{"formula": "bare Si(100), with buckled dimers (p(2×2)) versus amorphous Al2O3 with 7.2 OH per nm²", "case": "initial uptake of Si2H6 with no inhibitor, precursor at 10 Pa", "xc": "transition-state theory on r2SCAN+rVV10 (no better than guessing on published processes)", "remark": "this method missed its lab check on sticking probabilities; first steps on ideal surfaces, not a film's selectivity; one patch of a glass that a learned potential made; the limits are for a further step that takes 1 s or no time; the slab has a lower form; this approach missed its lab check on selectivity", "lower-limit uptake-rate ratio of bare silicon to Al2O3 at 500 °C (log10 scale)": 4.2, "lower-limit uptake-rate ratio of bare silicon to Al2O3 at 600 °C (log10 scale)": 3.1, "upper limit of log10 selectivity (ratio of uptake rates) for bare Si over Al2O3 at 500 °C": 5.5, "upper limit of log10 selectivity (ratio of uptake rates) for bare Si over Al2O3 at 600 °C": 4.9}